* Ca-Au-Bi compound CaAuBi (P6_3mc, No. 186): HSE06 density of states N(E) averaged over approximately E_F ± 0.2 eV 0.040 states/eV per atom
* BiSbAs2 (R3m, No. 160), uniaxially strained by +1% along [1-100]: HSEsol density of states N(E) averaged over approximately E_F ± 0.2 eV 0.097 states/eV per atom
* VPd (P4/mmm): optB86b-vdW density of states N(E) averaged over approximately E_F ± 0.2 eV 0.965 states/eV per atom, ⟨v_F⟩ 3.837 10⁵ m/s, directionally averaged bare plasma frequency 5.576 eV, in-plane Drude plasma frequency 5.571 eV, unscreened plasma frequency along c 5.586 eV, direction-averaged ρλ 7.098 10⁻¹⁶ Ω m²
* Y3AsBi2 (P-3m1, No. 164), lattice fixed to that of Y3PBi2: r²SCAN+SOC density of states N(E) averaged over approximately E_F ± 0.2 eV 0.170 states/eV per atom
* NbW (Amm2): HSEsol (remark: doubtful) density of states N(E) averaged over approximately E_F ± 0.2 eV 0.673 states/eV per atom
* aluminum germanide AlGe (P-1, No. 2): LDA density of states N(E) averaged over approximately E_F ± 0.2 eV 0.044 states/eV per atom
* CuAl2-type Zr2Ni: optB86b-vdW density of states N(E) averaged over approximately E_F ± 0.2 eV 1.051 states/eV per atom
* TiIr2Zn (P4/mmm): PBEsol density of states N(E) averaged over approximately E_F ± 0.2 eV 0.137 states/eV per atom, Voigt–Reuss–Hill shear modulus 96.06 GPa, isotropic Young's modulus in the Voigt–Reuss–Hill (VRH) scheme 255.4 GPa, elastic tensor component C11 354.2 GPa, elastic tensor component C12 173.4 GPa, elastic tensor component C13 222.1 GPa